Calculated properties

crystal, space group, system, theory, remark, calculated VBM–CBM gap [eV]
NiTaSi, F-43m, -, HSE, -, 0.00
CoCdOS, P4/nmm, "(100) surface, 11.2 Å thick", HSE, "doubtful: the run may have ended in a false, metastable or unconverged electronic or spin state", 0.00
Ca2Ni3O8, C2/m, "(110) surface, 15.0 Å film", HSEsol, -, 2.01
Hf2GaN, R-3m, "(11-20) surface, 4.8 Å film", HSE, -, 0.00